C10H16CdN2O4S4 in P-1 was studied in r2SCAN+rVV10 shifted to the HSE06 gap, where its refractive index at long wavelengths equals 1.73, its electronic permittivity equals 3.01, its refractive index at 589 nm equals 1.76, its birefringence at long wavelengths equals 0.243, its birefringence at 589 nm equals 0.270 and its Abbe number equals 37. Co2OF3 in C2/m was studied in r2SCAN+U shifted to the HSE06 gap, where its refractive index at long wavelengths equals 2.02, its electronic permittivity equals 4.09, its refractive index at 589 nm equals 2.47, its birefringence at long wavelengths equals 0.145, its birefringence at 589 nm equals 0.516 and its onset of direct absorption at 1 per μm equals 2.16 eV. Within r2SCAN+rVV10 shifted to the HSE06 gap, C4H6O2S4 in P-1 is found to have a refractive index at long wavelengths of 1.90, an electronic permittivity of 3.60, a refractive index at 589 nm of 1.94, a birefringence at long wavelengths of 0.210, a birefringence at 589 nm of 0.225 and a Abbe number of 26. Within r2SCAN+rVV10 shifted to the HSE06 gap, C18H12CrF6 in P-1 is found to have a refractive index at long wavelengths of 1.80, an electronic permittivity of 3.23, a refractive index at 589 nm of 1.86, a birefringence at long wavelengths of 0.049, a birefringence at 589 nm of 0.088 and a Abbe number of 14. Within r2SCAN+U shifted to the HSE06 gap, FeRuO4 in P2_1/c is found to have a refractive index at long wavelengths of 3.21, an electronic permittivity of 10.3, a refractive index at 589 nm of 3.64, a birefringence at long wavelengths of 0.049, a birefringence at 589 nm of 0.335 and an onset of direct absorption at 1 per μm of 1.51 eV. Within r2SCAN+rVV10 shifted to the HSE06 gap, K4IBr3 in Pm-3m is found to have a refractive index at long wavelengths of 1.64, an electronic permittivity of 2.69, a refractive index at 589 nm of 1.67, a Abbe number of 34, an onset of direct absorption at 1 per μm of 5.42 eV and a calculated onset above band gap of 0.02 eV. Ba3TeO6 (barium orthotellurate) in Fm-3m was studied in r2SCAN shifted to the HSE06 gap, where its refractive index at long wavelengths equals 1.89, its electronic permittivity equals 3.57, its refractive index at 589 nm equals 1.92, its Abbe number equals 42, its onset of direct absorption at 1 per μm equals 6.21 eV and its calculated onset above band gap equals 0.86 eV. Within r2SCAN+rVV10 shifted to the HSE06 gap, C4H12Cu3N20 in P-1 is found to have a refractive index at long wavelengths of 1.93, an electronic permittivity of 3.73, a refractive index at 589 nm of 2.04, a birefringence at long wavelengths of 0.467, a birefringence at 589 nm of 0.547 and an onset of direct absorption at 1 per μm of 2.55 eV. cubic Ni3B7O13I boracite was studied in r2SCAN+U shifted to the HSE06 gap, where its refractive index at long wavelengths equals 1.91, its electronic permittivity equals 3.66, its refractive index at 589 nm equals 1.96, its Abbe number equals 22, its onset of direct absorption at 1 per μm equals 4.01 eV and its calculated onset above band gap equals 0.00 eV. Within r2SCAN shifted to the HSE06 gap, KNaPa2O6 in R3 is found to have a refractive index at long wavelengths of 1.92, an electronic permittivity of 3.69, a refractive index at 589 nm of 1.96, a birefringence at long wavelengths of 0.001, a birefringence at 589 nm of 0.001 and a Abbe number of 36. LaMo3(BO3)4 in R32 was studied in r2SCAN+U shifted to the HSE06 gap, where its refractive index at long wavelengths equals 1.94, its electronic permittivity equals 3.78, its refractive index at 589 nm equals 1.98, its birefringence at long wavelengths equals 0.074, its birefringence at 589 nm equals 0.080 and its Abbe number equals 33. Within r2SCAN+U shifted to the HSE06 gap, Ca2WMoO6 in P2_1/c is found to have a refractive index at long wavelengths of 2.35, an electronic permittivity of 5.55, a refractive index at 589 nm of 2.52, a birefringence at long wavelengths of 0.090, a birefringence at 589 nm of 0.579 and an onset of direct absorption at 1 per μm of 1.59 eV. Within r2SCAN+rVV10 shifted to the HSE06 gap, Na2Pb3US6 in C2/m is found to have a refractive index at long wavelengths of 2.53, an electronic permittivity of 6.42, a refractive index at 589 nm of 2.68, a birefringence at long wavelengths of 0.117, a birefringence at 589 nm of 0.146 and an onset of direct absorption at 1 per μm of 2.61 eV. CsNaZrSe3 in Cmcm was studied in r2SCAN+rVV10 shifted to the HSE06 gap, where its refractive index at long wavelengths equals 2.26, its electronic permittivity equals 5.11, its refractive index at 589 nm equals 2.49, its birefringence at long wavelengths equals 0.163, its birefringence at 589 nm equals 0.325 and its onset of direct absorption at 1 per μm equals 2.42 eV. RbMgAsCl6 in P312 was studied in r2SCAN+rVV10 shifted to the HSE06 gap, where its refractive index at long wavelengths equals 1.85, its electronic permittivity equals 3.43, its refractive index at 589 nm equals 1.92, its birefringence at long wavelengths equals 0.025, its birefringence at 589 nm equals 0.031 and its Abbe number equals 19. Within r2SCAN shifted to the HSE06 gap, Rb3(AsF6)Cl2 in C2/m is found to have a refractive index at long wavelengths of 1.44, an electronic permittivity of 2.07, a refractive index at 589 nm of 1.45, a birefringence at long wavelengths of 0.010, a birefringence at 589 nm of 0.012 and a Abbe number of 61. Within r2SCAN shifted to the HSE06 gap, Zn2AlCr3Se8 in R-3m is found to have a refractive index at long wavelengths of 2.91, an electronic permittivity of 8.44, a refractive index at 589 nm of 3.42, a birefringence at long wavelengths of 0.021, a birefringence at 589 nm of 0.017 and an onset of direct absorption at 1 per μm of 2.26 eV. Cu6NbVTe8 in P-42m was studied in r2SCAN+rVV10 shifted to the HSE06 gap, where its refractive index at long wavelengths equals 3.28, its electronic permittivity equals 10.7, its refractive index at 589 nm equals 4.40, its birefringence at long wavelengths equals 0.004, its birefringence at 589 nm equals 0.272 and its onset of direct absorption at 1 per μm equals 1.68 eV. Within r2SCAN+U shifted to the HSE06 gap, BaLa2CoO5 in Immm is found to have a refractive index at long wavelengths of 2.07, an electronic permittivity of 4.27, a refractive index at 589 nm of 2.12, a birefringence at long wavelengths of 0.037, a birefringence at 589 nm of 0.044 and a Abbe number of 30. Within r2SCAN+rVV10 shifted to the HSE06 gap, C12H10N2O5Pb in Cc is found to have a refractive index at long wavelengths of 1.77, an electronic permittivity of 3.14, a refractive index at 589 nm of 1.81, a birefringence at long wavelengths of 0.114, a birefringence at 589 nm of 0.124 and a Abbe number of 25. MgNi2AsO6 in P1 was studied in r2SCAN+U shifted to the HSE06 gap, where its refractive index at long wavelengths equals 2.25, its electronic permittivity equals 5.04, its refractive index at 589 nm equals 2.63, its birefringence at long wavelengths equals 0.413, its birefringence at 589 nm equals 0.880 and its onset of direct absorption at 1 per μm equals 2.24 eV. Within r2SCAN shifted to the HSE06 gap, CsNaPdH2 in I4mm is found to have a refractive index at long wavelengths of 2.48, an electronic permittivity of 6.13, a refractive index at 589 nm of 2.94, a birefringence at long wavelengths of 0.693, a birefringence at 589 nm of 1.265 and an onset of direct absorption at 1 per μm of 1.61 eV. Na3Ni5O10 in P-1 was studied in r2SCAN+U shifted to the HSE06 gap, where its refractive index at long wavelengths equals 2.42, its electronic permittivity equals 5.87, its refractive index at 589 nm equals 2.75, its birefringence at long wavelengths equals 0.527, its birefringence at 589 nm equals 0.811 and its onset of direct absorption at 1 per μm equals 2.19 eV. NaSr3NbO6 in R-3c was studied in r2SCAN shifted to the HSE06 gap, where its refractive index at long wavelengths equals 1.93, its electronic permittivity equals 3.71, its refractive index at 589 nm equals 1.97, its birefringence at long wavelengths equals 0.011, its birefringence at 589 nm equals 0.011 and its Abbe number equals 31.